Simulation summary

amorphous Si4O5N2, reaction Si-O + HF → Si-F + H-O of one molecule with one Si-O bond, at one 1.65 Å bond picked for a low product, with the attacked Si bonded to 2 O and 2 N, and the leaving O to 2 Si at an angle of 91° to the bond
functional: r2SCAN+rVV10
remark: not checked against measurements; a learned potential made the glass
energy of the molecule beside the bond before it reacts (relative to the free gas and the empty glass): -0.16 eV

N interstitial at the (111) twin boundary in MnP-type NiSi, solute coverage of one atom per 1.14 nm²
functional: DFT (PBEsol)
remark: not checked against measurements
segregation energy from an interstitial site in bulk NiSi (negative if bound) (most stable site): -1.20 eV

K adatom on free-standing 1H-MoS<sub>2</sub> monolayer with a Mo monovacancy
functional: RPBE on r2SCAN+rVV10 geometries
remark: the same calculation in r2SCAN+rVV10 missed its lab check
binding energy (at its deepest site, against the free atom, positive if bound): 2.84 eV
energy relative to the free atom (at the transition state for passing through): 0.06 eV
energy relative to an adatom on the pristine sheet (at its deepest site): -1.62 eV
energy relative to an adatom on the pristine sheet (at the transition state for passing through): 1.28 eV

A15 V<sub>3</sub>Al
functional: RPBE//rev-vdW-DF2
remark: not checked against measurements; has imaginary modes
harmonic free energy of formation at 200 °C: -0.146 eV/atom
harmonic free energy of formation at 300 °C: -0.148 eV/atom
harmonic free energy of formation at 400 °C: -0.150 eV/atom